Hf on W's site in amorphous WSi2, mean over sites / DFT-r2SCAN (remark: not checked against measurements; a learned potential made the glass) / E_f of the substitutional defect relative to bulk Hf and bulk W: -0.40 eV